rev-vdW-DF2 predicts that SiH3SiHSiH3 adsorbed on (112)-oriented, Si-terminated tetragonal MoSi2 after prior adsorption of 5.6 I atoms/nm² (in-plane cell area 1.24 nm²) (remark: the surface itself rearranges; the layer rearranges into a higher form than its reference, and a lower one may exist; the search may have missed a lower arrangement of the layer) has a net Bader charge on the adsorbate of 0.05 e, a work function change on adsorption of -0.09 eV and a highest harmonic wavenumber of the adsorbate of 2170 cm-1.
rev-vdW-DF2 gives SiHI2 adsorbed on a silicon-terminated Mo3Si(110) slab precovered with 17.0 oxygen atoms per nm² (in-plane cell area 1.35 nm²) (remark: the surface itself rearranges; the layer rearranges into a lower form than its reference; the layer has a lower arrangement that the search missed; the search may have missed a lower arrangement of the layer; may include a further rebuilding of the surface) a net Bader charge on the adsorbate of 0.14 e, a work function change on adsorption of -0.07 eV and a highest harmonic wavenumber of the adsorbate of 2161 cm-1.
rev-vdW-DF2 gives atomic O adsorbed on Ru/Si-terminated CsCl-type RuSi(110) precovered with 10.3 O per nm² (0.97 nm² cell) (remark: the surface itself rearranges; the layer rearranges into a lower form than its reference; may include a further rebuilding of the surface) a net Bader charge on the adsorbate of -1.49 e, a work function change on adsorption of 0.06 eV and a highest harmonic wavenumber of the adsorbate of 549 cm-1.
rev-vdW-DF2 gives CH3CH(CH3)OH* on CH2CHCHCH2-precovered Mo(110), 1.8 CH2CHCHCH2 nm⁻² (in-plane cell area 1.12 nm²) (remark: the layer has a lower arrangement that the search missed) a net Bader charge on the adsorbate of -0.09 e, a work function change on adsorption of -0.69 eV and a highest harmonic wavenumber of the adsorbate of 3252 cm-1.
r²SCAN+rVV10 predicts that MeOH adsorbed on hydroxylated tetragonal SrTiO3(001), SrO-ended, with 3.3 OH that bridge two Sr and 3.3 lattice OH per nm² (intact molecule, surface coverage 0.83 nm^-2) (remark: the real surface's reconstruction is left out; the surface is metastable, as it has a lower form) has a net Bader charge on the adsorbate of -0.05 e and a vacuum level shift on adsorption of -0.09 eV.
rev-vdW-DF2 predicts that Al(CH3)2 on Al-terminated RuAl(100) with a preadsorbed PF3 density of 1.9 × 10¹⁴ cm⁻² (in-plane cell area 1.07 nm²) has a net Bader charge on the adsorbate of 0.45 e, a work function change on adsorption of -0.32 eV and a highest harmonic wavenumber of the adsorbate of 3013 cm-1.